DFT results

Q: What does rev-vdW-DF2 give for Ga substituting for Si (9-fold site) in LaPd6Si4 (P-6m2) (1 in 12) (remark: doubtful: it includes the strain energy of another functional's geometry)?
A: The substitutional energy is -0.21 eV.

Q: What does LDA give for Si substituting for Ga in As3 Ga3 Sc10 (P-62m, no. 189) (1 in 6) (remark: doubtful: it includes the strain energy of another functional's geometry)?
A: The substitutional energy is -0.62 eV.

Task: estimate the SevenNet-l3i5+D3(BJ) (machine-learned potential) result for N substituting for O (site 1 of 3) in TmAl3B4O12 (R32) (1 in 24).
Answer: substitutional energy 5.39 eV

Task: estimate the SevenNet-l3i5 (machine-learned potential) result for F substituting for O (site 4 of 7) in Na2ZrGe2O7 (P-1) (1 in 14).
Answer: substitutional energy 0.19 eV